First-principles data

Task: estimate the r2SCAN result for TiTaNbCo (space group F-43m) (on the lattice of TiTaMoCo).
Answer: elastic stiffness c12 117.5 GPa, elastic stiffness c44 60.43 GPa, maximum site-projected spin moment 0.607 μB, Poisson's ratio (Voigt–Reuss–Hill average) 0.323, speed of sound (longitudinal, polycrystalline) 5.129 km/s and transverse wave speed cT in a polycrystalline solid 2.623 km/s

Q: What does mTASK give for tetragonal TaZrTi2O8 (space group P422)?
A: The magnetic moment is 0.1 μB per atom.

Task: estimate the PBEsol result for Ti2AgAl3 (space group P63/mmc).
Answer: magnetic moment 0.1 μB per atom

Q: What does r2SCAN give for a nanosheet of NpSeO5?
A: The ionisation energy is 6.8 eV.